| Crystal | Symmetry | Case | Method | Remark | Result |
|---|---|---|---|---|---|
| adsorbed PF3 on the Mo–Si-terminated t-MoSi2(110) surface (t = tetragonal) | - | - | detailed balance with unit sticking on RPBE//rev-vdW-DF2 | the same calculation in rev-vdW-DF2 missed its lab check on binding energies | log10 k_des(200 °C) in s⁻¹ 5.1; log10 k_des(300 °C) in s⁻¹ 7.0; log10 k_des(400 °C) in s⁻¹ 8.4 |
| five-coordinate site of ScF3(100) | - | reaction Sc* + 3 F* + iPrOH(g) → Sc vacancy + ScF2(OiPr)(g) + HF(g) at a top Sc atom (originally bonded to 5 F), 1.62 nm² slab cell | rev-vdW-DF2//r2SCAN+rVV10 | r2SCAN+rVV10 missed its lab check on which materials etch; includes a rearrangement of the surface; the vacancy's form may be peculiar to r2SCAN+rVV10 | overall energy of reaction per atom etched 5.51 eV |
| an interstitial O2 molecule in amorphous In-Ga-Zn oxide (In:Ga:Zn = 2:1:2) | - | mean over sites beside voids | DD-PBE0 | a learned potential made the glass; not checked against measurements, and a related check on crystals missed | effective U parameter (correlation energy) 0.13 eV |
| a-In–Ga–Zn–O with cation ratio In:Ga:Zn = 2:1:3 | - | In atom (bonded to 6 O; 2.18 Å from the defect) at an O vacancy with one H 3.7 Å away (charge +1; as H on metal; the missing O was bonded to 3 In and 2 Zn; the metals nearest to the vacant site are Zn at 2.2 Å, In at 2.2 Å, In at 2.3 Å, In at 2.5 Å and Zn at 2.5 Å) | r2SCAN | not checked against measurements; a learned potential made the glass; without the cell's charged background, about 0.2 eV higher per unit of positive charge; with the core hole its sign may differ | initial-state In 1s core-level shift (CLS) from the mean In binding energy in the defect-free film -0.47 eV; initial-state contribution to the In 1s binding energy shift, referenced to the same atom with no defect present -0.28 eV |
| (101)-oriented alpha-cristobalite SiO2 with 4.9 Q3 Si-OH surface sites per nm² | - | band of the symmetric C-H stretch of CH3 bonded to Si (3 modes per cell) at the reacting site before the step O-SiMe3* + MgCp2 → O-Mg(C5H5)* + Si(C5H5)Me3 (earlier: SiMe3(NMe2) binds at O-H and loses NMe2 as HNMe2), 1.6 nm² per periodic cell | r2SCAN+rVV10 | not checked against measurements | infrared band strength per cell for out-of-plane polarisation 2.2 km/mol |
| regular O atom near the interface of Al2O3 on cation-terminated In0.5Ga0.5As(001) | - | 0.8 Å into the amorphous Al2O3 from interface 2, the lower cation-terminated (001) face of In0.5Ga0.5As against Al2O3, total charge +1, reaction: H in a bond of the channel → H on the interface's O | r2SCAN | one path at one site in one model; the bonds that change differ from those named; the products have a lower arrangement; only H's modes are counted; not checked against measurements | zero-point energy correction to the forward activation energy, with hydrogen -0.078 eV; ZPE correction to Ea,fwd with D in place of H -0.055 eV; zero-point energy correction to the reverse barrier for hydrogen -0.182 eV; zero-point shift of the backward barrier, ²H -0.129 eV; ZPE correction to the reaction energy (H) 0.104 eV; reaction ZPE change, products minus reactants, with D 0.074 eV |
| wurtzite AlN co-doped with Be (4.17% of cation sites) and Ge (4.17% of cation sites) | - | zero pressure, single Al44Be2Ge2N48 SQS realization, uniform (no nucleation or domain walls) switching through the layered hexagonal structure | r2SCAN | the same calculation in r2SCAN+rVV10 missed its lab check; real films switch at far lower fields | forward intrinsic coercive field (maximum-slope estimate from the switching path) 32.7 MV/cm; intrinsic coercive field for backward switching, from the steepest slope of the energy path 33.0 MV/cm |
| β-Si3N4 | P63/m | complex formed by an Al atom occupying a Si lattice site and a Si-on-N antisite defect (Al_Si–Si_N), N site type: 3 × Si at mean 1.74 Å, spin polarization 0 μB at q = 0 and 1 μB at q = -1, metastable minimum used for q = 0 | r2SCAN | one charge is never the lowest (negative U); the pair isn't bound at some charges; this method missed its lab check | (0/1-) level relative to the valence band maximum 2.38 eV; (0/1-) level's depth below the conduction band minimum 2.61 eV |
| reaction HCOOH* → HCO* + OH* on Ru(10-15) precovered with 2.4 Me-amd per nm² | - | 1.69 nm² cell, Me-amd: N,N'-dimethylacetamidinate | RPBE//rev-vdW-DF2 | the reactant is unbound in this method, so this means little | energy barrier for the surface reaction from the adsorbed initial state 0.71 eV |
| O vacancy near the interface of HfO2/SiO2 on Si(001) | - | amorphous SiO2 at its second interface with HfO2 (interface 3), 0.4 Å into the SiO2, site with 2 bonds to Hf and 1 to Si | HSE06 | one site in one model; one charge is only metastable; not converged with the cell's size; this method missed its lab check | +2/0 trap level above the silicon valence band edge -0.23 eV; EC − Et (+2/0, Si) 1.35 eV; Fermi level above the amorphous HfO2 VBM at which charge states +2 and 0 have equal formation energy 2.99 eV; CTL (+2/0) depth below the a-HfO2 CBM 2.56 eV; Fermi level above the amorphous SiO2 VBM at which charge states +2 and 0 have equal formation energy 3.62 eV; CTL (+2/0) depth below the a-SiO2 CBM 3.85 eV |
| O interstitial in amorphous Ga-Zn-O (Ga:Zn = 2:1) | - | site average | DD-PBE0 | a learned potential made the glass; not checked against measurements; it may sooner change its charge at most sites; a lower hop is often missed | lowest single-hop barrier (charge 0, the O-O bond passes to another pair of O) 1.51 eV |
| conversion of adsorbed Hf(NH)Br to adsorbed Hf(HBr)N on the Hf/N-terminated HfN(100) surface | - | - | optB88-vdW//rev-vdW-DF2 | the same calculation in rev-vdW-DF2 missed its lab check; the path's real top is probably higher; only an estimate, as no saddle converged | energy barrier for the surface reaction from the adsorbed initial state 3.43 eV |